Computed values

| Compound | Symmetry | Case | Theory | Remark | Result |
|---|---|---|---|---|---|
| (100)-oriented AuBa2 surface | I4/mcm | film thickness 11.8 Å | HSE06 | - | workfunction 2.27 eV |
| Fe3Al2Si3 | P-1 | Nb substituting for Al (15-fold site), 1 in 8 | PBEsol+SOC | - | net μ_spin per cell 1.96 μ_B; largest atomic spin magnetic moment 0.407 μ_B; magnitude of the largest atomic orbital magnetic moment 0.022 μ_B |
| Zn3S2Se | P31m | Sb atom occupying a Zn lattice site (SbZn) (next to 4 S), 16.7% Sb substitution | revTPSS | doubtful: the cells may be in different spin or electronic states, so their differences needn't come from the stated change | net μ_spin per cell 0.500 μ_B; largest atomic spin magnetic moment 0.165 μ_B |
| (010)-oriented BiAgBaTe3 surface | P2_1/m | film thickness 9.0 Å | LDA | - | electron affinity 3.82 eV |
| Zn6AgZr2 | P6/mmm | - | GGA-PBEsol | - | electronic density of states near the Fermi level (within about 0.2 eV) 0.475 states/eV per atom |
| SnZrScC | P-3m1 | Lu atom occupying a Sc lattice site (LuSc), 1 out of 8 | GGA-PBEsol | - | electronic density of states near the Fermi level (within about 0.4 eV) 0.385 states/eV per atom |
| ordered TaMo0.5W0.5Ir3Co3 | Imm2 | - | LDA | doubtful: the result may owe much to the strain of another method's geometry | electronic density of states near the Fermi level (within about 0.4 eV) 0.764 states/eV per atom |
| (110)-oriented Ni2PdPtFe2 surface | P4/mmm | film thickness 7.4 Å | EAM (force field) | - | surface energy 2.02 J m-2 |